First-principles data

Crystal; Space group; System; Theory; Remark; Formation energy [eV/atom]
Mg2SiGeP2As2; P1; P1 chemical order, 50% hetero-pairs; r2SCAN; -; -0.4
Cs2Ca2PAs; P4mm; -; PBEsol; -; -0.8
KAlTe2; I4/mcm; -; SCAN+rVV10; -; -0.9
Mg2CdGeO4; Cm; -; rev-vdW-DF2; -; -1.8
Ni3AgSn2Bi; Cm; -; r2SCAN; -; 0.0
BaPdPO6; P312; -; PBEsol; -; -1.7
In4N3P; Cc; -; MS0; -; 0.1
MnCo2Ni; P4/mmm; -; r²SCAN+rVV10; "not the ground state; doubtful"; 0.3
Mn3P; Cmcm; -; r2SCAN; not the ground state; -0.3
Hg5Mg2Se7; R-3m; -; SevenNet-l3i5 (machine-learned potential); -; -0.4
Hf3Sn; Cmcm; -; SevenNet-0 (machine-learned potential); doubtful; -0.3
ScPt2Hg; P4/mmm; -; PBEsol; -; -0.7